First-principles data

| Formula | Symmetry | Case | Method | Remark | Result |
|---|---|---|---|---|---|
| a free-standing (001) film of 6 cation layers cut from polar orthorhombic (Pca21) HfO2 | - | polar axis c, with 1 × (O replaced by 2 Cl) on each face per 26 Å² cell, faces named by its polarization as cut | r2SCAN+rVV10 | not checked against measurements; the film left that phase as it relaxed, and what it became depends on the search | interlayer relaxation between cation layers 1 and 2 relative to the bulk (numbered from the positive polar surface) -5.4 %; interlayer relaxation between cation layers 2 and 3 relative to the bulk (numbered from the positive polar surface) 11.8 %; interlayer relaxation between cation layers 3 and 4 relative to the bulk (numbered from the positive polar surface) -8.7 %; interlayer relaxation between cation layers 4 and 5 relative to the bulk (numbered from the positive polar surface) 11.8 %; interlayer relaxation between cation layers 5 and 6 relative to the bulk (numbered from the positive polar surface) -5.7 % |
| amorphous InGaZnO4 | - | O atom (bonded to 1 Ga and 3 Zn; to 1 Ga and 2 Zn without the defect; 1.67 Å from the defect) at an O vacancy (charge +2; the missing O was bonded to 1 In and 3 Zn; nearest metals Zn at 2.0 Å, Zn at 2.1 Å, In at 2.3 Å, Zn at 2.6 Å and In at 3.2 Å) | LAK on r2SCAN geometries | such values missed their lab check; a learned potential made the glass | ¹⁷O C_Q -1.86 MHz |
| Al(N(CH3)2)I2 surface species on γ-TiAl(110) cut so that Al forms the outermost layer | - | - | r2SCAN+rVV10//rev-vdW-DF2 | the same calculation in rev-vdW-DF2 missed its lab check; some starts fell apart, so it may be short-lived; the slab's lower magnetic state isn't used | chemisorption or physisorption energy (negative if bound) -2.76 eV; E_f [Al(s)/CH4(g)/NH3(g)/HI(g)/H2(g) references] -2.93 eV |
| POF3 adsorbed on the Ru(0001) surface | - | - | detailed balance with unit sticking on r2SCAN+rVV10//rev-vdW-DF2 | the same calculation in rev-vdW-DF2 missed its lab check on binding energies; some starts fell apart, so it may be short-lived | log10 k_des(200 °C) in s⁻¹ 5.5; log10 k_des(300 °C) in s⁻¹ 7.4; log10 k_des(400 °C) in s⁻¹ 8.6 |
| Si-Si bond cleavage in SiH(SiH3)2-SiH3 (a cluster model of silicon) by F⁻ in aqueous solution | - | microsolvated by 3 additional H2O, c(etchant) = 1 mol/L, direct path without an adduct | ωB97M-V/C-PCM//B3LYP-D4 | this method missed its lab check | free energy of the pre-reaction complex with respect to the isolated reactants at 25 °C 36.9 kJ/mol; Gibbs energy of the first transition state relative to the separated reactants (Si-F forms, Si-O forms and Si-Si breaks, 25 °C) 114.8 kJ/mol; Gibbs free energy change from the separated reactants to the bond-cleaved intermediate bearing a new group on the central atom at 25 °C 99.0 kJ/mol; relative free energy of the second transition structure (H transfer) at 25 °C, with the sum of the isolated reactants set to zero 102.7 kJ/mol; relative Gibbs energy of the post-reaction complex (25 °C, separated reactants as zero) -19.5 kJ/mol |
| α-quartz SiO2 | P3_221 | (C_O + Ge_Si) complex, charge -2, C1 symmetry, atom: the defect's C, with 2 Si and 1 Ge as neighbours | r²SCAN | - | largest wavenumber from the one-atom partial Hessian (rest of the lattice frozen) 1010 cm-1; single-atom vibrational frequency along the axis of intermediate stiffness with all other atoms frozen 929 cm-1; lowest vibrational wavenumber from the single-atom partial Hessian (all other atoms frozen) 370 cm-1 |
| ZrO2 (polar orthorhombic Pca2₁) doped with Sr on 6.25% of the cation sublattice and charge-balanced by vacancies on 3.12% of O sites | - | zero stress, one Zr30Sr2O62 SQS supercell, coherent switching path through the t-phase | HSE06 on r2SCAN+rVV10 geometries | not checked against measurements; the tetragonal structure is distorted; the reversed state isn't stable | energy barrier to attain the tetragonal phase 22.7 meV per formula unit |
| indium gallium oxide (amorphous, 1 In per 5 Ga) | - | Ga atom (bonded to 4 O at 1.84 to 1.90 Å), non-defective cell, melt-quench realization 2 | HSE06 on r2SCAN geometries | such values missed their lab check; a learned potential made the glass | gallium-71 quadrupolar coupling C_Q 15.2 MHz |
| an isolated pair of neutral K and Ge atoms | - | lowest electronic state found, spin-unrestricted | scalar-relativistic r2SCAN | - | ⟨S²⟩ at 0.5 Å 3.77; ⟨S²⟩ at 0.6 Å 3.76; ⟨S²⟩ at 0.7 Å 3.76; ⟨S²⟩ at 0.8 Å 3.76; ⟨S²⟩ at 0.9 Å 0.76; ⟨S²⟩ at 1 Å 0.76 |
| NbH surface species on a NbSi2(10-12) slab with silicon termination | - | - | rev-vdW-DF2 | the surface itself rearranges | shortest Nb–Si bond length between adsorbate and surface 2.53 angstrom; d_min(Nb_ads-Nb_surf) 2.69 angstrom; shortest H–Nb bond length between adsorbate and surface 1.96 angstrom; Nb–H bond length in the adsorbate 2.07 angstrom |
| Si(111) surface with each topmost Si atom bonded to one H atom | - | etch step (*Si)SiI3 + HF(g) + H2O(g) → *SiH + H2O(g) + SiI3F(g) (HF breaking the last Si-Si back bond, with H2O as the proton's relay), 1.15 nm² surface cell | rev-vdW-DF2//r2SCAN+rVV10 | r2SCAN+rVV10 missed its lab check on barriers; the saddle covers only part of the step | Ea (from the adsorbed state) 1.92 eV; ΔE‡ measured from the separated reactants 1.14 eV; ΔE‡_rev (adsorbed products → TS) 2.35 eV |
| gaseous ZrOCl2⁺ | - | doublet, cation of: dichlorooxozirconium | ωB97X-D3(BJ) | - | harmonic frequency ω_1 (of 6 modes, lowest first) 90 cm-1; harmonic frequency ω_2 (of 6 modes, lowest first) 102 cm-1; harmonic frequency ω_3 (of 6 modes, lowest first) 140 cm-1; harmonic frequency ω_4 (of 6 modes, lowest first) 467 cm-1; harmonic frequency ω_5 (of 6 modes, lowest first) 496 cm-1; harmonic frequency ω_6 (of 6 modes, lowest first) 716 cm-1 |